When Ti2AgCu(110) [P4mm] (8.9 Å slab) is calculated with DFT-PBE, the electron work function is 4.31 eV.

When IrTe2(100) [C2/m] (10.0 Å slab) is calculated with DFT-PBEsol, the average nearest-neighbor distance is 2.578 Å, the slab thickness between the outermost nuclei is 8.453 Å and the minimum nearest-neighbour distance is 2.525 Å.